Within MACE-MPA-0 (machine-learned potential), CuAlSO (P2/m) (remark: doubtful: the cell and its end members may not have kept one structure) is found to have an energy of mixing ΔE_mix (reference states: CuAlO2 and CuAlS2, both in space group R-3m) of 206.9 meV/atom.